DFT results

formula	case	method	remark	result
(111)-oriented silicon in which every top surface atom carries one H atom	etch step (*Si)3SiBr + Br2(g) → (*Si)2SiBr2 + *SiBr (Br2 breaking the Si-Si back bond), simulation cell of 1.15 nm²	r2SCAN+rVV10	its k-points omit Γ, so the gap may be too wide	energy of the highest occupied state of the initial slab, referenced to vacuum -5.25 eV; pre-reaction lowest unoccupied energy level of the slab with respect to vacuum -3.82 eV
amorphous SiO2 surface bearing 1.4 free OH groups per square nanometer	etch step (*O)3Si(OH) + HCl(g) → (*O)3SiCl + H2O(g) (HCl replacing OH), Si center with Si-O distances of 1.62, 1.64, 1.64 and 1.66 Å before reaction, 1.62 Å bond cleaved, 1.45 nm² simulation cell	r2SCAN+rVV10	one patch of a glass that a learned potential made; one site of one small amorphous model; other bonds change too; the surface is metastable, as it has a lower form	position of the slab's highest occupied electronic level after the step and loss of any gaseous product (vacuum level set to zero) -8.02 eV; E_LUMO of the reacted slab (E_vac = 0, any gas product removed) -2.21 eV; outward dipole difference per cell, μ_final − μ_initial, between the surfaces after and before the step, with any gaseous product desorbed 0.00 e Å
amorphous Si3N4 surface terminated with 4.3 NH2 and 4.3 NH per nm²	etch step (*N)3Si(NH2) + HF(g) → (*N)2SiF(NH2) + *NH (HF breaking the Si-N back bond), Si center with Si-N distances of 1.73, 1.73, 1.79 and 1.79 Å before reaction, 1.79 Å bond cleaved, 1.16 nm² simulation cell	r2SCAN+rVV10	one patch of a glass that a learned potential made; one site of one small amorphous model; the surface is metastable, as it has a lower form	energy of the highest occupied state of the initial slab, referenced to vacuum -4.52 eV; pre-reaction lowest unoccupied energy level of the slab with respect to vacuum -0.78 eV